Simulation summary

corundum-type cobaltic oxide by HSE06 => HSE06-calculated scattering efficiency S of the strongest Raman band above 50 cm⁻¹ 377.6 10⁻⁹ per cm and steradian, total Raman scattering efficiency above 50 cm⁻¹ (HSE06, LO modes excluded) 1116.6 10⁻⁹ per cm and steradian, area of the dominant Raman line normalised to that of the whole spectrum, from the HSE06 hybrid functional 34 %, HSE06 maximum zone-center phonon frequency without the non-analytical term correction 738 cm^-1